[rev-vdW-DF2] orthorhombic germanium(II) oxide (#36), external pressure of 4 GPa: volume per atom = 14 Å³ per atom
[r2SCAN+rVV10] monoclinic ordered GaSe0.75S0.25 (#8) (remark: doubtful): electron band mass = 0.38 m0
[DFT-PBE] tetragonal Pb2ZrHfO6 (#99) (remark: doubtful): lattice constant c = 8.545 angstrom
[DFT-PBEsol] L12 Fe3Ga, -1.5% strain applied along the [001] axis (remark: doubtful): D(E) averaged from about 0.2 eV below to about 0.2 eV above E_F = 0.452 states/eV per atom, spin polarization around the Fermi energy = -26.15 %